{"compound": "rhombohedral CaMn(BO3)2", "space_group": "R-3, #148", "method": "r2SCAN+rVV10", "bulk modulus [GPa]": 144}
{"compound": "Ba3Ir", "space_group": "P63/mcm", "method": "r2SCAN+D3", "bulk modulus [GPa]": 9}
{"compound": "monoclinic SrCrN2", "space_group": "P21/c, #14", "method": "DFT-r2SCAN", "bulk modulus [GPa]": 92}
{"compound": "triclinic Co5Ta2Si2O14", "space_group": "P-1, #2", "method": "r2SCAN+U+rVV10", "bulk modulus [GPa]": 83}
{"compound": "cubic NbCoCuIn", "space_group": "F-43m, #216", "method": "DFT-r2SCAN", "bulk modulus [GPa]": 156}
{"compound": "orthorhombic KMoO3", "space_group": "Cmcm, #63", "method": "DFT-r2SCAN", "bulk modulus [GPa]": 108}
{"compound": "tetragonal Ba2Fe2OSe2F2", "space_group": "I4/mmm, #139", "method": "DFT-r2SCAN", "bulk modulus [GPa]": 69}
{"compound": "CoPt2Cu", "space_group": "P4/mmm", "method": "DFT-r2SCAN", "bulk modulus [GPa]": 223}
{"compound": "monoclinic CsAgHfTe2S", "space_group": "P21/m, #11", "method": "r2SCAN+rVV10", "bulk modulus [GPa]": 32}
{"compound": "monoclinic Li2Ni2Ga3", "space_group": "C2/m, #12", "method": "DFT-r2SCAN", "bulk modulus [GPa]": 95}
{"compound": "rhombohedral Ti2ON", "space_group": "R-3m, #166", "method": "DFT-r2SCAN", "bulk modulus [GPa]": 252}
{"compound": "orthorhombic CdBeTe2", "space_group": "Pna21, #33", "method": "DFT-r2SCAN", "bulk modulus [GPa]": 49}
{"compound": "hexagonal W2OsN", "space_group": "P-6m2, #187", "method": "DFT-r2SCAN", "bulk modulus [GPa]": 393}
{"compound": "triclinic Sc5AsS6", "space_group": "P1, #1", "method": "DFT-r2SCAN", "bulk modulus [GPa]": 66}
{"compound": "tetragonal Hf3NbN4", "space_group": "I4/mmm, #139", "method": "DFT-PBEsol", "bulk modulus [GPa]": 292}
{"compound": "layered alpha-LiAlO2", "method": "DFT-PBEsol", "bulk modulus [GPa]": 148}
{"compound": "tetragonal SiSe2", "space_group": "I-42d, #122", "method": "DFT-r2SCAN", "bulk modulus [GPa]": 25}
{"compound": "orthorhombic Ga4AsPS3", "space_group": "Pca21, #29", "method": "r2SCAN+rVV10", "bulk modulus [GPa]": 50}
{"compound": "Y2HfTa2Ge4", "space_group": "P21/c", "method": "DFT-r2SCAN", "bulk modulus [GPa]": 134}
{"compound": "monoclinic BiInO2F2", "space_group": "P2/c, #13", "method": "r2SCAN+rVV10", "bulk modulus [GPa]": 107}
{"compound": "monoclinic Ni3GaSi5", "space_group": "C2/c, #15", "method": "DFT-r2SCAN", "bulk modulus [GPa]": 163}
{"compound": "HgIn2S4 thiospinel", "method": "r2SCAN+rVV10", "bulk modulus [GPa]": 76}
{"compound": "InGeAsO6", "space_group": "P321", "method": "r2SCAN+rVV10", "bulk modulus [GPa]": 218}
{"compound": "tetragonal K2Ru3CuP4", "space_group": "P-4m2, #115", "method": "DFT-r2SCAN", "bulk modulus [GPa]": 53}